Simulation summary

interstitial Ta solute atom in hydrogen-containing amorphous silicon nitride (SiN:H, 20% H), averaged over the lowest-energy site in each cell / r2SCAN+rVV10 on r2SCAN geometries (remark: not checked against measurements; the glass is a bond-switching model) / (+2/+1) CTL above the VBM 0.55 eV / (+1/0) CTL above the VBM 2.15 eV
amorphous oxide of Ga and Zn in the atomic ratio 1:1, O atom (bonded to 3 Ga and 1 Zn; 3.72 Å from the defect) at an O vacancy holding two H (charge +2; as one H on metal and a hydroxyl; the missing O was bonded to 2 Ga and 1 Zn; nearest metals Ga at 1.7 Å, Ga at 1.9 Å, Zn at 2.3 Å, Zn at 2.7 Å and Ga at 3.4 Å) / LAK on r2SCAN geometries (remark: such values missed their lab check; a learned potential made the glass) / ¹⁷O C_Q 3.79 MHz
alpha-quartz SiO₂ (P3₂21, No. 154), (C_O–F_O) defect complex, M_tot = 0 μ_B at q = +3, M_tot = 1 μ_B at q = +2 / r²SCAN (remark: one charge is never the lowest (negative U); the pair isn't bound at some charges; an unsure charge correction; this method missed its lab check) / (+3/+2) CTL above the VBM 0.32 eV / (+3/+2) CTL below the CBM 6.29 eV
amorphous oxide of In and Zn in the atomic ratio 2:1, O atom (neighbours In at 2.07 Å (which has 6 O), In at 2.17 Å (6 O), In at 2.18 Å (5 O), In at 2.30 Å (5 O); 3.93 Å from the defect) at an O vacancy holding one H (charge -1; as H on metal; the missing O was bonded to 4 In; nearest metals In at 2.0 Å, In at 2.2 Å, In at 2.3 Å, In at 2.6 Å and Zn at 3.5 Å) / LAK on r2SCAN geometries (remark: such values missed their lab check; a learned potential made the glass; it may ionize in a larger cell; metals trap two of the electrons, and in HSE06 such forms are almost never as stable as charge +1) / ¹⁷O C_Q -2.06 MHz / asymmetry parameter η of the electric field gradient tensor 0.60
Si-substituted Hf site at the (1̄11) twin boundary of monoclinic-phase HfO₂, Hf-site substitution at 1.8 Å from the boundary plane, charge 0, 1.32 nm² per solute atom / r²SCAN (remark: not checked against measurements) / impurity segregation energy with respect to a substitutional lattice site in bulk HfO₂ (negative if bound) 0.50 eV
c-Si, (S_Si–Te_Si) defect complex, charge +1, spin 1/2, about Cs symmetry, nucleus: S with 3 Si at 2.29 to 2.31 Å, part of the defect, 2.31 Å from the atom with the most spin / DD-PBE0 on HSE06 geometries (remark: probably depends on the cell's size; sensitive to the k-mesh; the isotropic part lacks core polarization) / isotropic ³³S hyperfine constant 132 MHz / uniaxial hyperfine constant (A∥ − a)/2 of sulfur-33 1.65 MHz
hydroxylated (0001) surface of α-Al₂O₃ with a bridging OH density of 15.3 nm⁻², F atom (bonded to 2 Al of the surface) of reacted PF5 (split into F4HOP (with OH from the slab, with no bond to the surface) and F (on Al)), at a coverage of 0.73/nm² / PBEsol ΔSCF on r2SCAN+rVV10 geometries (remark: not checked against measurements; other products may be lower) / F 1s core-electron binding-energy shift relative to molecular PF₅ in the gas phase, F bound to P, mean over 5 atoms -5.32 eV
interfacial Si dangling bond with two Si and one Ge neighbours at HfO₂/SiO₂ on Si₀.₅Ge₀.₅(001) coherently strained to Si, 0.5 Å into the Si0.5Ge0.5 from interface 1, the upper (001) face of Si0.5Ge0.5 against SiO2, total charge 0, reaction: Si-H → bare Si + H in a nearby bond / r2SCAN + harmonic transition-state theory (remark: one path at one site in one model; only H's modes are counted; no tunnelling; the same calculation in HSE06 missed its lab check) / H/D KIE for the forward step at 125 °C 1.9 / H/D KIE for the forward step at 400 °C 1.6